Computed values

ordered TiSi0.75Ge0.25 [Fmmm], Ga-for-Ge substitution (Ga_Ge), 1 in every 4 substituted | WC (remark: doubtful: it includes the strain energy of another functional's geometry) | substitution energy E_sub: 0.00 eV
ordered Ga0.5Al0.5N [Pmc2_1], B-for-Ga substitution (B_Ga), 1 in every 8 substituted | DFT (PBEsol) (remark: doubtful: it includes the strain energy of another functional's geometry) | substitution energy E_sub: 0.19 eV
Si3CGe2 [Cm], P-for-C substitution (P_C) (site 1 of 2), 1 in every 6 substituted | MACE-MPA-0 (machine-learned potential) | substitution energy E_sub: -1.25 eV
Ag, substitutional Mn impurity (Mn_Ag), 1 in every 27 substituted | DFT (PBE) (remark: doubtful: it includes the strain energy of another functional's geometry) | substitution energy E_sub: 0.52 eV
ordered HfS0.5Se0.75Te0.75 [P3m1], Nb-for-Hf substitution (Nb_Hf) (site 3 of 4), 1 in every 12 substituted | r²SCAN+D3(BJ) | substitution energy E_sub: 1.95 eV
BaSrTi2O6 [P4mm], V substituting for Ti (6-fold site), 1 in 6 | AM05 (remark: doubtful: it includes the strain energy of another functional's geometry) | substitution energy E_sub: 2.38 eV
MoP [P3m1], As-for-P substitution (As_P), 1 in every 18 substituted | PET-OMAD-S (machine-learned potential) | substitution energy E_sub: 1.06 eV
Ga2AlSb3 [P3m1], Be-for-Al substitution (Be_Al), 1 in every 4 substituted | DFT (PBE) | substitution energy E_sub: 0.78 eV